First-principles data

N on O's site in Sc3Ga5O12 (space group Ia-3d) was studied in HSE (remark: further charges may be stable), where its (3+/2+) level relative to the valence band maximum equals 1.01 eV, its (3+/2+) level's depth below the conduction band minimum equals 4.43 eV, its (2+/+) level relative to the valence band maximum equals 1.71 eV, its (2+/+) level's depth below the conduction band minimum equals 3.73 eV, its (+/-) level relative to the valence band maximum equals 2.29 eV and its (+/-) level's depth below the conduction band minimum equals 3.16 eV. The H interstitial ($\mathrm{H_{i}}$) in ScSbTe$_3$ (space group #62) was studied in DD-RSH-CAM, where its (+/-) level relative to the valence band maximum equals 0.64 eV and its (+/-) level's depth below the conduction band minimum equals 0.53 eV. Within HSE, a N monovacancy ($\mathrm{V_{N}}$) in Ca$_3$BN$_3$ (space group #123) (site 1c at 0.5 0.5 0) (remark: further charges may be stable) is found to have a (2+/+) level relative to the valence band maximum of 0.84 eV, a (2+/+) level's depth below the conduction band minimum of 0.49 eV, a (+/0) level relative to the valence band maximum of 1.30 eV and a (+/0) level's depth below the conduction band minimum of 0.02 eV. Within HSE, an Al monovacancy ($\mathrm{V_{Al}}$) in MgAl$_2$O$_4$ spinel is found to have a (2-/3-) level relative to the valence band maximum of 2.61 eV and a (2-/3-) level's depth below the conduction band minimum of 4.57 eV. Within r²SCAN with HSE06 band edges, antisite Zn on the Sn sublattice ($\mathrm{Zn_{Sn}}$) in ZnSnF$_6$ (space group #148) (remark: further charges may be stable) is found to have a (-/2-) level relative to the valence band maximum of 4.44 eV and a (-/2-) level's depth below the conduction band minimum of 1.92 eV. Within HSE, a C monovacancy ($\mathrm{V_{C}}$) in 3C-SiC is found to have a (2+/+) level relative to the valence band maximum of 1.75 eV, a (2+/+) level's depth below the conduction band minimum of 0.47 eV, a (+/0) level relative to the valence band maximum of 1.82 eV and a (+/0) level's depth below the conduction band minimum of 0.41 eV. Mg incorporated on the Cu sublattice ($\mathrm{Mg_{Cu}}$) in CuGaTeSe (space group #9) was studied in r²SCAN+rVV10 with HSE06 band edges, where its (+/0) level relative to the valence band maximum equals 1.35 eV and its (+/0) level's depth below the conduction band minimum equals 0.01 eV. Within HSE, Mg incorporated on the Sc sublattice ($\mathrm{Mg_{Sc}}$) in Ba$_3$Sc(CO$_3$)F$_7$ (space group #63) is found to have a (0/-) level relative to the valence band maximum of 1.25 eV and a (0/-) level's depth below the conduction band minimum of 5.90 eV.